DFT results

crystal; system; method; remark; core-level Ir 4f7/2 binding energy (from the Fermi level, calibrated to one measured line) [eV]; core-level Ir 4f7/2 binding-energy shift (relative to the substrate's own line) [eV]
pristine Ir(111); "surface Ir atom (bonded to 9 Ir, and to O of the adsorbate; level with the adsorbate-free surface's top heavy atom; one of 2 alike) beside intact adsorbed hexafluoroacetylacetone (enol), coverage 0.98 × 10¹⁴ cm⁻²"; RPBE ΔSCF on r²SCAN+rVV10 geometries; its lab check passed, but had no case like this; 60.44; -0.37